Simulation summary

Crystal	Space group	Functional	Surface energy γ [J/m^2]
Ir5FeTh2B2(201)	P4/mbm	r²SCAN	1.27